Mn2Fe3Ga3 [Pmmm] / OFR2 (remark: doubtful: it includes the strain energy of another functional's geometry) / energy of formation: -0.1 eV per atom
B1 AlP / rSCAN / density of states within about 0.2 eV of the Fermi level: 0.283 states/eV per atom / mean Fermi velocity: 6.451 10⁵ m/s
ScAl<sub>6</sub>GaN<sub>8</sub> (scandium aluminum gallium nitride) [P3m1], +2.4% uniaxial strain along [0001] / HSE / theoretical band gap: 3.7 eV
Al<sub>8</sub>AsP<sub>7</sub> [Fmm2], on the lattice of Ga8P7As / GGA-PBEsol / theoretical band gap: 1.3 eV
triclinic Mg₂Cd₈SeSTe₈ [#1], at 3 GPa / r²SCAN / hole mass (harmonic mean over directions): 0.282 m_e
BaCF [C2/m] / mBJ (remark: doubtful) / hole mass (harmonic mean over directions): 8.236 m_e
intermetallic SmYCo [Immm], +1% biaxial strain in the (100) plane / PBEsol+DMFT (remark: 4f levels left out) / theoretical band gap: 0.0 eV
RhSSb [Pmn2<sub>1</sub>], -0.75% uniaxial strain along [100] / MS-PBEl (remark: doubtful: the gap is so narrow that the bands may be crossed or inverted) / theoretical smallest direct gap: 1.000 eV
Mg2ZnO3 [I4/mmm] / GGA-PBEsol / mean electron mass: 0.29 electron masses
Cd<sub>2</sub>S<sub>2</sub>SeSn [I4mm] / MACE-MPA-0 (machine-learned potential) / bulk modulus: 53 GPa
intermetallic Fe<sub>5</sub>RhPt<sub>2</sub> [P3m1] / GGA-PBEsol / energy of formation: 0.1 eV per atom
intermetallic Fe<sub>5</sub>PtCoNi<sub>3</sub> [P4mm], +0.8% biaxial strain in the (001) plane / GGA-PBEsol / volume: 11 Å³ per atom
BiK<sub>4</sub>Na<sub>2</sub>Sb [P-6m2] / WC (remark: doubtful: the gap is so narrow that the bands may be inverted) / mean electron mass: 0.07 electron masses
Pb<sub>2</sub>SSe, nanosheet, +1.6% biaxial strain in its plane / GGA-PBEsol / energy relative to the unstrained cell: 4.548 meV/atom / mean in-plane stress, positive in tension: 1.015 N/m
Mo2SSe3 [P3m1] / HSE12 / theoretical smallest direct gap: 1.677 eV
C<sub>18</sub>H<sub>10</sub>S<sub>4</sub> [P-1], at 8 GPa / rVV10 / volume: 9 Å³ per atom